Simulation summary

SevenNet-0 (machine-learned potential) predicts that Re substituting for Mn in Y2MnNi4P3 (P-4m2) (1 in 4) has an energy of substitution of 0.5 eV.

PBEsol gives a thin (112̄0)-oriented layer of FePt₂Au (about 8 Å thick) a magnetic moment of 0.9 μB/atom.